At the RPBE//rev-vdW-DF2 level, Al₃Sc(111) slab with Al/Sc termination carrying adsorbed Al(acac)(CH₃)₂ (acac: acetylacetonate) (remark: the same calculation in rev-vdW-DF2 missed its lab check) shows an adsorption energy ΔE_ads (exothermic negative) of 0.57 eV and an E_f (vs. Al(s), CH₄(g), H₂O(g), H₂(g)) of 6.37 eV.
At the r²SCAN+rVV10//rev-vdW-DF2 level, Nb(CH₃)₃Cl₂(ads) on NbSi₂(101̄2) with Si termination (remark: the same calculation in rev-vdW-DF2 missed its lab check) shows an adsorption energy ΔE_ads (exothermic negative) of -1.68 eV and an E_f (vs. Nb(s), CH₄(g), HCl(g), H₂(g)) of -0.54 eV.
According to optB88-vdW//rev-vdW-DF2, AlHCl₂ on Mo(110) (remark: the same calculation in rev-vdW-DF2 missed its lab check; some starts fell apart, so it may be short-lived) has an adsorption energy ΔE_ads (exothermic negative) of -2.54 eV and a formation energy (reference species: Al(s), HCl(g), H₂(g)) of -4.45 eV.
At the rev-vdW-DF2 level, atomic Cl adsorbed on Ru(0001) precovered with 6.9 Cl per nm² (1.02 nm² cell) (remark: this method missed its lab check on clean surfaces) shows an adsorption energy ΔE_ads (exothermic negative) of -2.90 eV and a ΔE_ads relative to the clean surface (positive = weaker adsorption) of 1.13 eV.